First-principles data

Formula & Case & Functional & Remark & Apparent activation energy relative to the separated reactants [eV] \\
\hline
hydroxylated (-111) surface of monoclinic ZrO2, with 4.5 bridging OH groups per nm² & reaction O-H* + Hf(MeCp)2Me(OMe) → O-Hf(MeCp)2Me* + MeOH (Hf(MeCp)2Me(OMe) = methoxo(methyl)bis(methylcyclopentadienyl)hafnium), in-plane cell area 1.33 nm² & optB88-vdW//r2SCAN+rVV10 & r2SCAN+rVV10 missed its lab check on barriers; a lower path may exist & -0.97 \\